With ωB97M-V//r2SCAN+rVV10, we obtain for the ligand transfer O* + SOF2 → O-SOF* + F*, which hands F to a top Si atom (originally bonded to 4 O) on amorphous SiO2 with 1.4 free OH per nm² (1.45 nm² cell) (remark: not checked against measurements; one patch of a glass that a learned potential made; the site is in a strained three-membered ring; the surface is metastable, as it has a lower form) a ΔE‡ relative to the adsorbed state of 1.47 eV, a ΔETS (relative to the separated reactants) of 0.98 eV, a reverse barrier of 2.85 eV and an Ea,overall (largest rise from any state to a later one) of 1.47 eV.